Simulation summary

Formula; Symmetry; Case; Method; Remark; Result
low-density a-InGaZnO4 (ρ = 4.75 g/cm³); -; "In atom (neighbours O at 2.07, 2.10, 2.13, 2.15 and 2.17 Å; nearest metal Ga at 3.02 Å; 2.26 Å from the defect) at an O vacancy (charge +2; the missing O was bonded to 1 In, 1 Ga and 1 Zn; nearest metals Zn at 2.0 Å, In at 2.3 Å, Ga at 2.9 Å, Zn at 3.2 Å and Ga at 3.3 Å)"; HSE06 ΔSCF on r2SCAN geometries; "not checked against measurements; a learned potential made the glass; without the cell's charged background, about 0.2 eV higher per unit of positive charge"; core-level In 3d binding-energy shift (relative to its element's mean in the defect-free film) 0.56 eV
otherwise clean Ge0.875Sn0.125(001)-2×1, strained to the lattice of Ge (−1.9%); -; reaction H* + H* → H2(g) (recombinative desorption) at the two atoms of one dimer (Ge-H and Ge-H), 2.56 nm² cell; transition-state theory on HSE06-D3(BJ)//r2SCAN+rVV10; "r2SCAN+rVV10 missed its lab check on barriers; a higher saddle may lie on the way; one random arrangement of the alloy; other bonds change too; the surface rearranged as it relaxed"; "log10 of the rate constant of crossing the barrier in s⁻¹ (300 °C) -2.8; log10 of the rate constant of crossing the barrier in s⁻¹ (400 °C) -0.3; log10 of the rate constant of crossing the barrier in s⁻¹ (500 °C) 1.5"
cleavage of the AsH–Br bond in gas-phase AsHBr; -; -; r2SCAN-D4//ωB97X-D3(BJ); not checked against measurements; bond dissociation energy at 0 K 2.71 eV
Gd impurity replacing Hf at the 180° DW on (100) in the polar o-phase (Pca2_1) of Hf0.5Zr0.5O2; -; tetragonal distortion pattern retained, polar layers in registry, cations ordered in alternating (001) planes, q = -1, defect at fractional coordinates (0, 0, 0) of the nonpolar parent, 51 Å² of wall per defect, wall migration without O atoms leaving their cation tetrahedra; HSE06 on r2SCAN+rVV10 geometries; "not checked against measurements; depends on the cell's width"; barrier for the same area of wall without the defect 0.297 eV
TaCr2; Fd-3m; r2SCAN structure; LAK; -; "ballistic conductance per area (across the (001) plane) 0.698 ×10¹⁵ S/m²; ballistic conductance per area (across the (110) plane) 0.704 ×10¹⁵ S/m²; ballistic conductance per area (across the (111) plane) 0.708 ×10¹⁵ S/m²"
L21 Ni2NbAl; -; crystal structure from r2SCAN; r2SCAN+SOC; the lattice has imaginary phonons at 295 K in one or more functionals; product ρλ of resistivity and mean free path (constant mean free path) 12.6 ×10⁻¹⁶ Ω m²
beta-Si3N4; P63/m, hexagonal; P_Si-P_Si, charge 0, atom: N with 1 P at 1.54 Å and 1 Si at 1.67 Å, 1.5 Å from the defect; DFT (r2SCAN); -; "Bader charge of N (ground state) -2.13 e; change in the Bader charge of N (from the perfect crystal) 0.18 e"
an isolated pair of neutral K and Pt atoms; -; lowest electronic state found; scalar-relativistic r2SCAN; -; "highest occupied orbital energy (0.3 Å apart) -4.41 eV; highest occupied orbital energy (0.35 Å apart) -4.19 eV; highest occupied orbital energy (0.4 Å apart) -3.87 eV; highest occupied orbital energy (0.45 Å apart) -2.69 eV; highest occupied orbital energy (0.5 Å apart) -2.08 eV; highest occupied orbital energy (0.6 Å apart) -1.92 eV"
TaCl5⁻ + AsH3⁺ ion-pair channel of gas-phase TaCl5(AsH3) under electron impact; -; -; PBE0-D3(BJ)//ωB97X-D3(BJ); not checked against measurements; thermochemical threshold energy at 0 K 7.73 eV
gas-phase dissociation SeCl(OiPr)⁻ → SeCl⁻ + OiPr; -; -; ωB97M-V//ωB97X-D3(BJ); not checked against measurements; dissociation energy at 0 K 1.65 eV
amorphous multicomponent oxide with In, Ga and Zn cations in a mole ratio of 1:3:6; -; "Zn atom (with a share of the trapped electrons; neighbours O at 1.97, 2.04 and 2.07 Å; nearest metal Zn at 2.50 Å; 3.55 Å from the defect) at interstitial H (charge -1; as a hydroxyl; nearest metals Ga at 2.3 Å, Zn at 2.4 Å, Zn at 2.5 Å, Zn at 2.6 Å and Zn at 2.6 Å)"; LAK ΔSCF on r2SCAN geometries; "not checked against measurements; a learned potential made the glass; metals trap two of the electrons, and in HSE06 such forms are almost never as stable as charge +1; includes a lasting rearrangement of the glass; without the cell's charged background, about 0.2 eV higher per unit of positive charge"; core-level Zn 2p binding-energy shift (relative to its element's mean in the defect-free film) -0.11 eV
RuAl; Pm-3m, cubic; [111] tensile test at a constant confining pressure of 4 GPa, other stresses relaxed, stress and strain measured from the hydrostatically compressed state; RPBE; past the first instability in r2SCAN; true tensile stress (at 30% tensile strain) 22.4 GPa
polar orthorhombic (Pca21) Hf0.5Zr0.5O2 with Sc on 18.8% of the cation sites and compensating vacancies on 4.69% of the O sites; -; stress-free, one quasi-random Hf13Zr13Sc6O61 cell; r2SCAN+rVV10; "the polar phase is strongly distorted; a more distorted form of the stress-free polar phase is lower"; "mean Bader charge of Sc 2.12 e; mean Bader charge of Hf 2.72 e; mean Bader charge of Zr 2.68 e; mean Bader charge of O -1.36 e"
hydroxylated m-HfO2(-111), OH_t = 2.3 nm⁻² and OH_br = 2.3 nm⁻² (t = terminal, br = bridging); -; reaction O-H* + SiMe3Cl → O-SiMe3* + HCl (first ligand exchange), in-plane supercell area 1.31 nm²; ωB97M-V//r2SCAN+rVV10; not checked against measurements; "adsorption energy before reaction (negative if bound) -0.90 eV; reaction energy (from the separated reactants to the separated products) -0.45 eV; reaction energy (from the separated reactants to the adsorbed products, before desorption) -1.04 eV; desorption energy of the gaseous product 0.59 eV"
the gas-phase dissociation SeOBr → SeBr + O; -; -; PBE0-D3(BJ)//ωB97X-D3(BJ); not checked against measurements; bond dissociation energy at 0 K 3.85 eV
zinc-blende Si0.5Ge0.5; -; B_i center, an ordered alloy, charge +1, C3v symmetry, local vibrational mode: the 3rd highest of 3 found about its light atoms, mostly of atoms other than the defect's B, 2-fold degenerate, in a phonon gap; DFT (r2SCAN); "its lab check passed, but had no case like this; the structure may be metastable in r2SCAN; further local modes may be missing"; isotope shift of the harmonic wavenumber (¹⁰B in place of ¹¹B at the defect's B) 0.6 cm-1
α-Al2O3; R-3c, rhombohedral; Pd_i center, chemical potentials referenced to the elemental phases; r2SCAN with HSE06 band edges; "a lower state may be missing; not checked against measurements"; "formation energy with Fermi level in mid gap 9.49 eV; most stable charge with Fermi level in mid gap 1 e"
S_W in W(110) (site depth 4.4 Å); -; -; r2SCAN+rVV10 on rescaled rev-vdW-DF2 geometries; the same calculation in rev-vdW-DF2 missed its lab check on pure metals; substitution energy (S taken from gaseous H2S minus H2, W returned to solid W) 2.69 eV
gaseous SiF(OMe)3; -; name: fluorotrimethoxysilane; binary-encounter-Bethe (BEB) theory on Hartree-Fock orbitals with an ωB97M-V threshold; not checked against measurements; "total electron-impact ionization cross section at 12 eV 0.166 Å²; total electron-impact ionization cross section at 15 eV 1.01 Å²; total electron-impact ionization cross section at 20 eV 3.47 Å²; total electron-impact ionization cross section at 30 eV 8.49 Å²; total electron-impact ionization cross section at 50 eV 13.5 Å²; total electron-impact ionization cross section at 70 eV 15.1 Å²"
vacancy-compensated Gd-doped Pca2₁ Hf0.5Zr0.5O2, Gd on 6.25% of cation sites and vacancies on 1.56% of O sites; -; (001)-oriented film at -3% epitaxial strain, biaxial, one Hf15Zr15Gd2O63 special quasirandom structure, uniform switching through the Pbcm phase, oxygen ions passing through the cation planes; DFT (r2SCAN); not checked against measurements; "switching barrier 119.3 meV per formula unit; energy of the reversed state relative to the start, with the dopants left in place 2.6 meV per formula unit; spontaneous polarization (half the charge switched along c) 65.5 μC/cm²"
EtNH2 adsorbed on bare cubic TaN(100), distorted; -; intact molecule, surface coverage 0.65 nm^-2; rev-vdW-DF2; "the thin slab distorts; the surface is metastable, as it has a lower form"; shortest bond from adsorbate N to surface Ta 2.29 Å
amorphous SiO2 bearing 4.1 OH per nm², with adsorbed HCHO; -; intact molecule, surface coverage 0.69 nm^-2; r2SCAN+rVV10; "this method missed its lab check; one small patch, and a learned potential made the glass; the surface is metastable, as it has a lower form; at best metastable, as a reacted form is lower in r2SCAN+rVV10"; adsorption energy (negative if bound) -0.72 eV
Ge on Sn's site beside a vacancy of S in free-standing monolayer 1T-SnS2; -; -; r2SCAN+rVV10; "a lower bound, as the guest's own compounds aren't counted; not checked against measurements"; "formation energy when neutral (Sn-rich, with Ge from diamond-structure Ge) 1.93 eV; formation energy when neutral (S-rich, with Ge from diamond-structure Ge) 1.24 eV"
amorphous ternary oxide containing indium and gallium in a mole ratio of 1 to 1; -; "O atom (bonded to 2 In and 1 Ga; 3.33 Å from the defect) at an O vacancy (charge 0; the missing O was bonded to 2 In and 1 Ga; nearest metals Ga at 1.7 Å, In at 1.9 Å, In at 2.0 Å, Ga at 3.7 Å and In at 3.7 Å)"; HSE06 on r2SCAN geometries; "such values missed their lab check; a learned potential made the glass; the structure isn't a minimum in HSE06"; quadrupole coupling C_Q of ¹⁷O 4.09 MHz
h-BN-like AlN with 16.7% Sc substitution on the cation sublattice, layers constrained to be planar; -; lattice-matched in plane to wurtzite (0001), biaxially strained by 0%, one SQS supercell (Al40Sc8N48); HSE06 on r2SCAN+rVV10 geometries; not checked against measurements; energy relative to the wurtzite film 327.2 meV per formula unit
neutral Kr atom interacting with a neutral Lu atom in vacuum; -; lowest-energy state found, with respect to the isolated atoms; scalar-relativistic LDA; not checked against measurements; "interaction energy (0.8 Å apart) 526.0 eV; interaction energy (0.9 Å apart) 328.0 eV; interaction energy (1 Å apart) 209.5 eV; interaction energy (1.1 Å apart) 137.2 eV; interaction energy (1.2 Å apart) 91.52 eV; interaction energy (1.3 Å apart) 61.69 eV"
the reaction MoI3* → MoI2* + I* on Si-terminated Mo3Si(110); -; -; optB88-vdW//rev-vdW-DF2; the same calculation in rev-vdW-DF2 missed its lab check; activation barrier from the adsorbed reactant 0.23 eV
N dangling bond (backed by two Ga and one Al) with added H near the interface of SiO2 on the polar faces of Al0.25Ga0.75N; -; at a depth of 1.1 Å in Al0.25Ga0.75N, measured from interface 2 between its N face (000-1) and SiO2; hybrid DFT (HSE06); one site in one model; net spin moment (charge state 0) 0.00 μB
amorphous multicomponent oxide with In, Ga and Zn cations in a mole ratio of 2:1:1; -; "In atom (bonded to 5 O; 2.90 Å from the defect) at interstitial H (charge +1; as a hydroxyl; nearest metals Ga at 2.5 Å, In at 2.6 Å, In at 2.6 Å, Zn at 2.8 Å and In at 2.9 Å)"; LAK on r2SCAN geometries; "such values missed their lab check, which had only other elements; a learned potential made the glass"; quadrupole coupling C_Q of ¹¹⁵In 155 MHz
gas-phase reaction SeH(OtBu) → Se + tBuOH; -; -; transition-state theory on ωB97M-V//PBE0-D3(BJ); "not checked against measurements; the products need a change of spin"; "log10 of the high-pressure rate constant in s⁻¹ (200 °C) -5.6; log10 of the high-pressure rate constant in s⁻¹ (300 °C) -2.3; log10 of the high-pressure rate constant in s⁻¹ (400 °C) 0.0"
silicon (100)-(2×1) with a single hydrogen on each dimer atom; -; etch step (*Si)2(*SiH)SiF + H2O(g) → (*Si)2SiF(OH) + *SiH2 (H2O breaking the Si-Si dimer bond), 1.18 nm² slab cell; ωB97M-V//r2SCAN+rVV10; not checked against measurements; "adsorption energy before reaction (negative if bound) -0.29 eV; reaction energy (from the separated reactants to the product) -1.23 eV"
amorphous ternary oxide containing indium and gallium in a mole ratio of 1 to 2; -; O atom (bonded to 1 In and 3 Ga at 1.87 to 2.53 Å), defect-free quenched configuration #1; DFT (r2SCAN); "such values missed their lab check; a learned potential made the glass"; "quadrupole coupling C_Q of ¹⁷O 4.08 MHz; field-gradient asymmetry η 0.50"